[r²SCAN] Be2GeSiN4 (space group I-4): formation energy = -1.1 eV per atom
[r²SCAN] CaHf7O15 (space group P1): density = 9.46 g/cm³, energy above competing phases = 58 meV/atom, cohesive energy = 7.59 eV/atom
[r²SCAN] Li10Zn4O9 (space group P42/nmc): density = 3.65 g/cm³, energy above competing phases = -5 meV/atom, cohesive energy = 3.94 eV/atom
[r²SCAN] Ba2Hf3O8 (space group C2/m), magnesium in an interstitial position: volume that one added Mg atom takes up = 13.4 Å³, change of the cell's net moment with one Mg atom added = 0.00 μB